Ag2BeSiTe4 in I-4, tetragonal, (103) slab, terminated by Te over Si and, on the other side, terminated by Ag over Te and Ag; r²SCAN+rVV10; averaged surface energy E_surf 0.53 J/m²; mean tensile surface stress τ (in-plane average) 0.6 N/m